Formula, Space group, Theory, Mean electron mass [m_e]
γ-MnS, P63mc, r2SCAN+rVV10, 1.98
Pb3SnS3I2, P3m1, r2SCAN+rVV10, 0.41